Computed values

crystal & case & functional & remark & result \\
\hline
clean RuAl(110) surface & S atom (bonded to 2 C, and to Ru and Al of the surface) of intact adsorbed thiophene, coverage = 1.00/nm2 & r²SCAN ΔSCF on r²SCAN+rVV10 geometries & not checked against measurements; at best metastable, as a reacted form is lower & core-level S 2p3/2 binding-energy shift (relative to S bonded to 2 C in gaseous thiophene, after adding the adsorbate-free surface's work function) -1.99 eV; initial-state part of the S 2p3/2 shift (relative to S bonded to 2 C in gaseous thiophene, after adding the adsorbate-free surface's work function) 1.44 eV; final-state (screening) part of the S 2p3/2 shift (relative to S bonded to 2 C in gaseous thiophene, after adding the adsorbate-free surface's work function) -3.43 eV \\
uncovered (110) face of tungsten & S atom (in C4H9S; bonded to C, and to 3 W of the surface) of reacted BuSH (split into C4H9S (on W) and H (on W)), coverage = 0.88/nm2 & PBEsol ΔSCF on r²SCAN+rVV10 geometries & not checked against measurements; other products may be lower & core-level S 2p3/2 binding-energy shift (relative to S bonded to H and C in gaseous BuSH, after adding the adsorbate-free surface's work function) -1.12 eV \\
uncovered (111) face of rhodium & S atom (bonded to 2 C, and to Rh of the surface) of intact adsorbed thiophene, coverage = 1.01/nm2 & RPBE ΔSCF on r²SCAN+rVV10 geometries & not checked against measurements; at best metastable, as a reacted form is lower & core-level S 2p3/2 binding-energy shift (relative to S bonded to 2 C in gaseous thiophene, after adding the adsorbate-free surface's work function) -1.22 eV \\
bare Si(100) p(2×2) surface with tilted dimers & S atom (bonded to O and 2 Cl) of intact adsorbed SOCl2, coverage = 0.85/nm2 & PBEsol ΔSCF on r²SCAN+rVV10 geometries & not checked against measurements; at best metastable, as a reacted form is lower; a bond of the surface opens; less sure, as electrons probably drifted into a level that the hole pulls down & S 2p3/2 XPS peak shift on the binding-energy scale (zero at S bonded to O and 2 Cl in gas-phase SOCl$_2$) -5.84 eV \\